Simulation summary

When Cd$_{4}$HfSnO$_{8}$ (space group P2/m, No. 10) (at 2.5 GPa) is calculated with TPSS, the electron effective mass m* is 0.19 m₀. We ran WC on Sr$_{2}$ZnH$_{6}$ (space group I4/mmm, No. 139) and found that its electron effective mass m* is 0.38 m₀. When Zr2TiSiO8 (space group I-4m2) is calculated with r²SCAN, the electron effective mass m* is 1.64 m₀. We ran LDA on CdMg$_{3}$S$_{3}$Te (space group P3m1, No. 156) (-1% biaxial strain in the (0001) plane) and found that its electron effective mass m* is 0.18 m₀.